DFT results

Task: estimate the harmonic transition-state theory on optB88-vdW//rev-vdW-DF2 result for the reaction Ir(MeCp)* + O* → Ir(cyclo[C(CH2)CHCHCHCH])* + OH* on Ir(100) (remark: the same calculation in rev-vdW-DF2 missed its lab check on barriers).
Answer: log10 of the forward rate constant in s⁻¹ (200 °C, per site at unit coverages) 2.6, log10 of the forward rate constant in s⁻¹ (300 °C, per site at unit coverages) 4.3 and log10 of the forward rate constant in s⁻¹ (400 °C, per site at unit coverages) 5.5

Task: estimate the harmonic transition-state theory on rev-vdW-DF2 result for SiICH3(ads) → SiCH3(ads) + I(ads) on tetragonal MoSi2(110) (Mo/Si termination) (remark: this method missed its lab check on barriers; the saddle has no imaginary mode on a rigid slab).
Answer: log10 of the forward rate constant in s⁻¹ (200 °C) 12.4, log10 of the forward rate constant in s⁻¹ (300 °C) 12.5, log10 of the forward rate constant in s⁻¹ (400 °C) 12.5 and log10 of the backward rate constant in s⁻¹ (300 °C, per site at unit coverages) 7.9